Simulation summary

A Ga atom (bonded to 4 O at 1.81 to 1.89 Å) (the lower in coupling of 2 such) in low-density a-InGaZnO$_4$ model with ρ = 5.24 g·cm⁻³ (sample 2, generated by quenching, no defect introduced) was studied in HSE06 on r2SCAN geometries (remark: such values missed their lab check; a learned potential made the glass), where its quadrupole interaction constant C_Q of the ⁷¹Ga nucleus equals -9.3 MHz.